Simulation summary

LDA gives ordered Si₀.₅Sn₀.₅ in No. 24 a formation energy of 0.1 eV/atom.
LDA gives Ga₂BiPO₈ in No. 65 a formation energy of -1.7 eV/atom.
SevenNet-l3i5+D3(BJ) (machine-learned potential) gives Ba₂LaNbO₆ in No. 12 a formation energy of -3.1 eV/atom.
AM05 gives ordered VW₀.₅Mo₀.₅Si₂ in No. 25 a formation energy of -0.3 eV/atom.
RPA@r²SCAN gives ordered Mg₀.₅Zn₀.₅S in No. 115 a formation energy of -1.4 eV/atom.
LDA gives Ti3NbAl4 in C2 (remark: doubtful: it includes the strain energy of another functional's geometry) a formation energy of -0.3 eV/atom.
r²SCAN+SOC gives CaScRh₂ in No. 123 (remark: doubtful: it includes the strain energy of another functional's geometry) a formation energy of -0.7 eV/atom.
RPA@r²SCAN predicts that Nb₅Cr in No. 65 has a formation energy of 0.1 eV/atom.
PBEsol predicts that PbSn₃Te₂Se₂ in No. 65 has a formation energy of -0.4 eV/atom.
LDA gives SnHgS₂ in No. 160 a formation energy of -0.3 eV/atom.
rVV10 gives ordered Hf₀.₅Ti₀.₅Se₀.₇₅S₁.₂₅ in No. 1 a formation energy of -1.4 eV/atom.
RPA@r²SCAN gives ZnLi₃ in No. 221 a formation energy of 0.0 eV/atom.